Computed values

Calculations on an O atom (bonded to 3 In and 1 Ga at 1.93 to 2.55 Å) in amorphous In-Ga mixed oxide with a molar In-to-Ga ratio of 1:1 (defect-free quenched configuration #1) with LAK on r2SCAN geometries (remark: such values missed their lab check; a learned potential made the glass) yield a ¹⁷O QCC (C_Q) of 2.46 MHz.
With LAK on r2SCAN geometries, we obtain for an O atom (bonded to 1 In and 2 Ga; 2.89 Å from the defect) at interstitial H (charge -1; as H on metal; nearest metals Ga at 1.6 Å, Ga at 2.0 Å, Ga at 2.8 Å, Zn at 3.3 Å and In at 3.4 Å) in low-density amorphous InGaZnO4 (4.75 g/cm³) (remark: such values missed their lab check; a learned potential made the glass; usually not the lowest form at this charge) a ¹⁷O QCC (C_Q) of 4.42 MHz.
With HSE06 on r2SCAN geometries, we obtain for an O atom (bonded to 3 Ga; 2.18 Å from the defect) at an O vacancy (charge +2; the missing O was bonded to 2 In and 2 Ga; nearest metals In at 2.2 Å, Ga at 2.2 Å, Ga at 2.3 Å, In at 2.4 Å and In at 3.0 Å) in non-crystalline In–Ga–Zn oxide with [In]:[Ga]:[Zn] = 3:2:1 (remark: such values missed their lab check; a learned potential made the glass; includes a lasting rearrangement of the glass) a ¹⁷O QCC (C_Q) of 6.30 MHz.
With LAK on r2SCAN geometries, we obtain for an O atom (of a hydroxyl; neighbours Zn at 2.07 Å (which has 4 O), In at 2.22 Å (5 O), In at 2.32 Å (6 O); H at 0.969 Å; 0.97 Å from the defect) at interstitial H (charge -1; as a hydroxyl; nearest metals Zn at 2.4 Å, Zn at 2.5 Å, In at 2.8 Å, In at 2.9 Å and In at 2.9 Å) in amorphous In-Ga-Zn oxide (In:Ga:Zn = 2:2:1) (remark: such values missed their lab check; a learned potential made the glass; metals trap two of the electrons, and in HSE06 such forms are almost never as stable as charge +1; includes a lasting rearrangement of the glass) a ¹⁷O QCC (C_Q) of -6.44 MHz and an EFG asymmetry parameter η of 0.12.
With HSE06 on r2SCAN geometries, we obtain for an O atom (of a hydroxyl; neighbours Zn at 1.99 Å (which has 4 O), Zn at 2.03 Å (5 O); H at 0.969 Å; 0.97 Å from the defect) at interstitial H (charge -1; as a hydroxyl; nearest metals Zn at 2.4 Å, Zn at 2.4 Å, Ga at 3.1 Å, In at 3.4 Å and Ga at 3.4 Å) in non-crystalline In–Ga–Zn oxide with [In]:[Ga]:[Zn] = 1:1:4 (remark: such values missed their lab check; a learned potential made the glass; metals trap two of the electrons, and in HSE06 such forms are almost never as stable as charge +1; the sign means little, as η is near 1) a ¹⁷O QCC (C_Q) of 6.84 MHz and an EFG asymmetry parameter η of 0.90.
Calculations on an O atom (bonded to 1 In, 1 Ga and 1 Zn at 1.84 to 2.04 Å) in amorphous In-Ga-Zn oxide (In:Ga:Zn = 2:3:1) (defect-free, quenched sample 1) with DFT (r2SCAN) (remark: such values missed their lab check; a learned potential made the glass) yield a ¹⁷O QCC (C_Q) of 5.23 MHz and an EFG asymmetry parameter η of 0.45.
With LAK on r2SCAN geometries, we obtain for an O atom (bonded to 3 In and 2 Zn; to 2 In and 2 Zn without the defect; 3.39 Å from the defect) at an O vacancy holding one H (charge +1; as H on metal; the missing O was bonded to 2 In and 1 Zn; nearest metals In at 2.0 Å, Zn at 2.1 Å, In at 2.2 Å, In at 3.1 Å and Zn at 3.7 Å) in amorphous In-Zn mixed oxide with a molar In-to-Zn ratio of 1:1 (remark: such values missed their lab check; a learned potential made the glass; the sign means little, as η is near 1) a ¹⁷O QCC (C_Q) of 1.25 MHz.
Calculations on an O atom (bonded to 1 In and 2 Ga; to 2 Ga and 1 Zn without the defect; 2.91 Å from the defect) at an O vacancy holding one H (charge +1; as H on metal; the missing O was bonded to 2 Ga and 1 Zn; nearest metals Ga at 2.0 Å, Ga at 2.0 Å, Zn at 2.9 Å, Ga at 3.2 Å and Ga at 3.3 Å) in non-crystalline In–Ga–Zn oxide with [In]:[Ga]:[Zn] = 1:3:2 with LAK on r2SCAN geometries (remark: such values missed their lab check; a learned potential made the glass) yield a ¹⁷O QCC (C_Q) of 4.96 MHz.
With HSE06 on r2SCAN geometries, we obtain for an O atom (bonded to 2 Ga and 1 Zn; 2.09 Å from the defect) at interstitial H (charge -1; as a hydroxyl; nearest metals Ga at 2.4 Å, Zn at 2.5 Å, Zn at 2.6 Å, Zn at 2.7 Å and Ga at 2.9 Å) in non-crystalline In–Ga–Zn oxide with [In]:[Ga]:[Zn] = 1:3:6 (remark: such values missed their lab check; a learned potential made the glass; metals trap two of the electrons, and in HSE06 such forms are almost never as stable as charge +1; includes a lasting rearrangement of the glass) a ¹⁷O QCC (C_Q) of 3.82 MHz.
Calculations on an O atom (bonded to 3 Ga; 2.60 Å from the defect) at an O vacancy holding two H (charge +2; as one H on metal and a hydroxyl; the missing O was bonded to 3 Ga; nearest metals Ga at 2.0 Å, Ga at 2.2 Å, Ga at 2.6 Å, Ga at 3.2 Å and Ga at 3.4 Å) in amorphous In-Ga mixed oxide with a molar In-to-Ga ratio of 1:5 with HSE06 on r2SCAN geometries (remark: such values missed their lab check; a learned potential made the glass) yield a ¹⁷O QCC (C_Q) of 5.76 MHz.
Calculations on an O atom (neighbours Ga at 1.79 Å (which has 4 O), Zn at 1.92 Å (4 O), In at 2.13 Å (5 O); 2.84 Å from the defect) at an O vacancy holding one H (charge +1; as H on metal; the missing O was bonded to 2 In and 1 Ga; nearest metals In at 2.0 Å, In at 2.1 Å, Ga at 3.0 Å, In at 3.3 Å and Zn at 3.3 Å) in non-crystalline In–Ga–Zn oxide with [In]:[Ga]:[Zn] = 1:2:1 with DFT (r2SCAN) (remark: such values missed their lab check; a learned potential made the glass) yield a ¹⁷O QCC (C_Q) of 5.63 MHz and an EFG asymmetry parameter η of 0.21.
With LAK on r2SCAN geometries, we obtain for an O atom (bonded to 4 In; 2.81 Å from the defect) at interstitial H (charge -1; as H on metal; nearest metals In at 1.8 Å, In at 2.2 Å, Ga at 2.9 Å, In at 3.0 Å and Zn at 3.7 Å) in non-crystalline In–Ga–Zn oxide with [In]:[Ga]:[Zn] = 3:1:1 (remark: such values missed their lab check; a learned potential made the glass; usually not the lowest form at this charge; includes a lasting rearrangement of the glass) a ¹⁷O QCC (C_Q) of 3.70 MHz.
Calculations on an O atom (bonded to 3 In and 1 Zn at 2.07 to 2.24 Å) in amorphous In-Zn mixed oxide with a molar In-to-Zn ratio of 2:1 (defect-free quenched configuration #1) with LAK on r2SCAN geometries (remark: such values missed their lab check; a learned potential made the glass) yield a ¹⁷O QCC (C_Q) of -1.24 MHz.
Calculations on an O atom (bonded to 1 In and 2 Ga; 3.40 Å from the defect) at interstitial H (charge -1; as a hydroxyl; nearest metals Zn at 2.5 Å, Zn at 2.6 Å, Zn at 2.6 Å, In at 2.9 Å and In at 2.9 Å) in non-crystalline In–Ga–Zn oxide with [In]:[Ga]:[Zn] = 5:1:3 with DFT (r2SCAN) (remark: such values missed their lab check; a learned potential made the glass; metals trap two of the electrons, and in HSE06 such forms are almost never as stable as charge +1; includes a lasting rearrangement of the glass) yield a ¹⁷O QCC (C_Q) of 4.94 MHz and an EFG asymmetry parameter η of 0.20.
Calculations on an O atom (bonded to 2 In and 1 Ga; 2.68 Å from the defect) at an O vacancy holding one H (charge -1; as H on metal; the missing O was bonded to 3 In and 1 Ga; nearest metals Ga at 1.6 Å, In at 2.2 Å, In at 2.4 Å, In at 2.5 Å and Ga at 3.4 Å) in non-crystalline In–Ga–Zn oxide with [In]:[Ga]:[Zn] = 2:1:2 with LAK on r2SCAN geometries (remark: such values missed their lab check; a learned potential made the glass; the structure isn't a minimum in HSE06; it may ionize in a larger cell; metals trap two of the electrons, and in HSE06 such forms are almost never as stable as charge +1) yield a ¹⁷O QCC (C_Q) of 5.06 MHz.
With HSE06 on r2SCAN geometries, we obtain for an O atom (bonded to 2 In and 1 Zn; 3.93 Å from the defect) at an O vacancy holding one H (charge -1; as H on metal; the missing O was bonded to 1 In and 2 Ga; nearest metals Zn at 1.7 Å, In at 1.8 Å, In at 2.3 Å, In at 2.4 Å and Ga at 3.5 Å) in non-crystalline In–Ga–Zn oxide with [In]:[Ga]:[Zn] = 4:1:1 (remark: such values missed their lab check; a learned potential made the glass; metals trap two of the electrons, and in HSE06 such forms are almost never as stable as charge +1) a ¹⁷O QCC (C_Q) of 5.30 MHz.
With HSE06 on r2SCAN geometries, we obtain for an O atom (bonded to 4 In at 2.13 to 2.28 Å) in am-In2O3 (defect-free quenched configuration #2) (remark: such values missed their lab check; a learned potential made the glass) a ¹⁷O QCC (C_Q) of -1.49 MHz.
With HSE06 on r2SCAN geometries, we obtain for an O atom (bonded to 1 Ga and 2 Zn; 2.88 Å from the defect) at an O vacancy holding one H (charge -1; as H on metal; the missing O was bonded to 1 Ga and 3 Zn; nearest metals Zn at 1.4 Å, Zn at 1.9 Å, Zn at 2.0 Å, Ga at 2.3 Å and Zn at 3.3 Å) in amorphous Ga-Zn mixed oxide with a molar Ga-to-Zn ratio of 1:5 (remark: such values missed their lab check; a learned potential made the glass; it may ionize in a larger cell; metals trap two of the electrons, and in HSE06 such forms are almost never as stable as charge +1) a ¹⁷O QCC (C_Q) of 3.40 MHz.
With HSE06 on r2SCAN geometries, we obtain for an O atom (bonded to 2 Ga and 1 Zn; 2.94 Å from the defect) at an O vacancy holding one H (charge +1; as H on metal; the missing O was bonded to 3 Ga; nearest metals Ga at 1.7 Å, Ga at 2.0 Å, Ga at 2.7 Å, Zn at 3.2 Å and Zn at 3.2 Å) in amorphous Ga-Zn mixed oxide with a molar Ga-to-Zn ratio of 1:1 (remark: such values missed their lab check; a learned potential made the glass) a ¹⁷O QCC (C_Q) of 5.61 MHz.
Calculations on an O atom (bonded to 1 Ga and 3 Zn; 2.93 Å from the defect) at interstitial H (charge -1; as a hydroxyl; nearest metals Zn at 2.5 Å, Zn at 2.6 Å, In at 2.7 Å, In at 2.9 Å and Zn at 2.9 Å) in non-crystalline In–Ga–Zn oxide with [In]:[Ga]:[Zn] = 2:1:3 with HSE06 on r2SCAN geometries (remark: such values missed their lab check; a learned potential made the glass; it may ionize in a larger cell; metals trap two of the electrons, and in HSE06 such forms are almost never as stable as charge +1; the sign means little, as η is near 1) yield a ¹⁷O QCC (C_Q) of 4.72 MHz.
With LAK on r2SCAN geometries, we obtain for an O atom (bonded to 1 In and 3 Zn; 2.77 Å from the defect) at an O vacancy (charge +2; the missing O was bonded to 2 In, 1 Ga and 1 Zn; nearest metals Ga at 2.0 Å, In at 2.1 Å, In at 2.5 Å, Zn at 2.6 Å and Zn at 3.2 Å) in amorphous In-Ga-Zn oxide (In:Ga:Zn = 4:2:3) (remark: such values missed their lab check; a learned potential made the glass) a ¹⁷O QCC (C_Q) of -2.83 MHz.
With HSE06 on r2SCAN geometries, we obtain for an O atom (bonded to 2 In and 1 Ga; 2.89 Å from the defect) (the higher in coupling of 2 such) at an O vacancy holding one H (charge -1; as H on metal; the missing O was bonded to 1 In and 2 Ga; nearest metals Ga at 1.8 Å, In at 2.0 Å, Ga at 2.7 Å, Ga at 3.0 Å and Ga at 3.5 Å) in amorphous In-Ga mixed oxide with a molar In-to-Ga ratio of 3:1 (remark: such values missed their lab check; a learned potential made the glass; it may ionize in a larger cell; metals trap two of the electrons, and in HSE06 such forms are almost never as stable as charge +1; the sign means little, as η is near 1) a ¹⁷O QCC (C_Q) of -4.82 MHz.